Calculated properties

Within r2SCAN+rVV10, tetragonal Cu₂Pd₃Te₄ (P4mm) is found to have a total magnetic moment per atom of 0.0 μ_B/atom.
Within r²SCAN, orthorhombic Sr₂MnO₃ (Immm) (remark: the magnetic order is undecided) is found to have a total magnetic moment per atom of 0.6 μ_B/atom.
Within r2SCAN+rVV10, trigonal NiC (P-3m1) (remark: the magnetic order is undecided) is found to have a total magnetic moment per atom of 0.4 μ_B/atom.
Within HSE06, tetragonal HgMnTe (P4/nmm) is found to have a total magnetic moment per atom of 0.0 μ_B/atom.
Within r2SCAN+rVV10, Sc3Si4Bi3 (P2/m) is found to have a total magnetic moment per atom of 0.0 μ_B/atom.
tetragonal Ir₂SiO₇ (I4₁/a) was studied in r2SCAN+rVV10, where its total magnetic moment per atom equals 0.0 μ_B/atom.
Within r²SCAN, monoclinic LaZr₃N₅ (Cm) is found to have a total magnetic moment per atom of 0.0 μ_B/atom.
Within r²SCAN, tetragonal Ca₂Au₂O₃ (P4/mmm) is found to have a total magnetic moment per atom of 0.0 μ_B/atom.
Within r2SCAN+rVV10, CuInO(AsO4) (P21/c) is found to have a total magnetic moment per atom of 0.0 μ_B/atom.
Within r²SCAN, tetragonal GeIr₂O₆ (P-42₁m) is found to have a total magnetic moment per atom of 0.0 μ_B/atom.
Rb2Sr2Au3Bi (R-3m) was studied in r2SCAN+rVV10, where its total magnetic moment per atom equals 0.0 μ_B/atom.
Within r2SCAN+rVV10, rock salt ScS is found to have a total magnetic moment per atom of 0.0 μ_B/atom.
rhombohedral MgAl₂SbAsSe₄ (R3m) was studied in vdW-DF3-opt2, where its total magnetic moment per atom equals 0.0 μ_B/atom.
triclinic Ca₂TaTe₄ (P-1) was studied in r²SCAN, where its total magnetic moment per atom equals 0.0 μ_B/atom.
LaAu3Zn5 (P4mm) was studied in r²SCAN, where its total magnetic moment per atom equals 0.0 μ_B/atom.
orthorhombic Hf₃WN₆ (Pmn2₁) was studied in r²SCAN, where its total magnetic moment per atom equals 0.0 μ_B/atom.
Within r2SCAN+rVV10, GaC (P21/c) is found to have a total magnetic moment per atom of 0.0 μ_B/atom.
Within r²SCAN, tetragonal La₆CoIn₂ (I4/mmm) is found to have a total magnetic moment per atom of 0.0 μ_B/atom.
Cu2SnTaTe5 (C2) was studied in r2SCAN+rVV10, where its total magnetic moment per atom equals 0.0 μ_B/atom.
orthorhombic CrIrSi₂ (Pnma) was studied in r²SCAN, where its total magnetic moment per atom equals 0.8 μ_B/atom.
Within r2SCAN+rVV10, HfFe3Ag2As4 (P4mm) (remark: the magnetic order is undecided) is found to have a total magnetic moment per atom of 0.8 μ_B/atom.
Within r2SCAN+U, Cu2VO3 (C2/m) is found to have a total magnetic moment per atom of 0.2 μ_B/atom.
Within r²SCAN, Mg2ZnO3 (Cmc21) is found to have a total magnetic moment per atom of 0.0 μ_B/atom.
Within r²SCAN, BeCo2O4 (Fd-3m) is found to have a total magnetic moment per atom of 0.0 μ_B/atom.
tetragonal LaNbSn₂ (I4₁/amd) was studied in r²SCAN, where its total magnetic moment per atom equals 0.0 μ_B/atom.
CuMgCrTe3 (C2/m) was studied in r2SCAN+rVV10 (remark: the magnetic order is undecided), where its total magnetic moment per atom equals 0.0 μ_B/atom.
tetragonal Al₂GeSb₂ (P4/nmm) was studied in r2SCAN+rVV10, where its total magnetic moment per atom equals 0.0 μ_B/atom.
monoclinic YGeO₃ (C2/m) was studied in r²SCAN, where its total magnetic moment per atom equals 0.0 μ_B/atom.
monoclinic YZn₄Ge₂ (C2/m) was studied in r²SCAN, where its total magnetic moment per atom equals 0.0 μ_B/atom.
tetragonal CaAlGe₃ (P4/nmm) was studied in r²SCAN, where its total magnetic moment per atom equals 0.0 μ_B/atom.
orthorhombic Mg₂TiO₃ (Immm) was studied in r2SCAN+U, where its total magnetic moment per atom equals 0.0 μ_B/atom.
Within r²SCAN, orthorhombic Ga₂Ge (Pmma) is found to have a total magnetic moment per atom of 0.0 μ_B/atom.